Computed values

r2SCAN+rVV10 run on Ag2CoSnS4 (I-4, #82), temperature: 300 finished: 4ph share of heat-carrying phonon scattering at T = 300 K in vdW-corrected r2SCAN = 33 %, phonon MFP at 50% of cumulative κL at 300 K from the Boltzmann transport equation with r2SCAN = 12.6 nm
r2SCAN+rVV10 run on CuHg3GaTe5 (C2221, #20), temperature: 300 finished: 4ph share of heat-carrying phonon scattering at T = 300 K in vdW-corrected r2SCAN = 36 %, phonon MFP at 50% of cumulative κL at 300 K from the Boltzmann transport equation with r2SCAN = 6.9 nm